Calculated properties

crystal & space group & theory & result \\
\hline
YMnCoSi$_2$ & I$\bar{4}$m2, #119 & DFT-r2SCAN & Im ε$_{inter}$ at ħω = 3 eV 13; Im ε$_{inter}$ at ħω = 5 eV 7.6 \\
La$_2$IrZnIn & P2$_1$/m, #11 & DFT-r2SCAN & CIE L* 78; redness (a*) 1; CIELAB yellow-blue coordinate b* 3; chroma in the CIE L*a*b* colour space 3 \\
Y$_2$NiTiO$_6$ & P2$_1$/c, #14 & r2SCAN+U & elastic tensor component C$_{11}$ 301 GPa; elastic tensor component C$_{12}$ 144 GPa; elastic tensor component C$_{13}$ 121 GPa; elastic tensor component C$_{22}$ 321 GPa; elastic tensor component C$_{23}$ 140 GPa; elastic tensor component C$_{33}$ 280 GPa \\
La3AlGe3 & Imm2 & DFT-r2SCAN & K$_0$ 68 GPa \\
C22H28N2NiO10 & P-1 & r2SCAN+rVV10 & V$_{zz}$ at the N nucleus -6.87 ×10²¹ V/m²; η$_Q$(N) 0.13; N quadrupolar coupling constant C$_Q$ (absolute value) 3.40 MHz; highest ν$_{NQR}$(N) 2.66 MHz; V$_{zz}$ at the Ni nucleus -2.89 ×10²¹ V/m²; η$_Q$(Ni) 0.17 \\
CsPuO$_4$ & P2$_1$/c, #14 & DFT-r2SCAN & absolute value of the spin moment μ$_S$ at the Pu site (SOC included) 0.90 μ_B \\
FePd$_6$Au & P4/mmm, #123 & DFT-r2SCAN & Im ε$_{inter}$ at ħω = 0.5 eV 57; Im ε$_{inter}$ at ħω = 0.75 eV 44; Im ε$_{inter}$ at ħω = 1 eV 50; Im ε$_{inter}$ at ħω = 1.25 eV 46; Im ε$_{inter}$ at ħω = 1.5 eV 34; Im ε$_{inter}$ at ħω = 2 eV 23 \\
TaMoO4 & Cmmm & r2SCAN+U & average volume of tantalum atoms by Bader partitioning 9.2 Å³; average volume of molybdenum atoms by Bader partitioning 12.2 Å³; average volume of oxygen atoms by Bader partitioning 12.6 Å³ \\
SrCa$_7$Mn$_5$Ti$_3$O$_{22}$ & P1, #1 & r2SCAN+U & average volume of strontium atoms by Bader partitioning 15.6 Å³; average volume of calcium atoms by Bader partitioning 11.7 Å³; average volume of manganese atoms by Bader partitioning 8.4 Å³; average volume of titanium atoms by Bader partitioning 7.2 Å³; average volume of oxygen atoms by Bader partitioning 13.0 Å³ \\
LaAg2GaAl & P4/nmm & DFT-r2SCAN & spectral reflectance R(λ) at 450 nm 50 %; spectral reflectance R(λ) at 550 nm 57 %; spectral reflectance R(λ) at 633 nm 60 %; spectral reflectance R(λ) at 650 nm 62 % \\
Al(SH)S & Cmc21 & r2SCAN+rVV10 & number of electrons in occupied 3p states per Al atom 1.7; number of electrons in occupied 1s states per H atom 0.5; barycentre of the filled part of the H 1s band referenced to the valence band edge E$_v$ -5.46 eV; number of electrons in occupied 3p states per S atom 4.6; barycentre of the filled part of the S 3p band referenced to the valence band edge E$_v$ -3.01 eV \\
Cu$_8$Au$_2$Si & C2/m, #12 & DFT-r2SCAN & D(E$_F$) with spin-orbit interaction 0.31 per eV per atom \\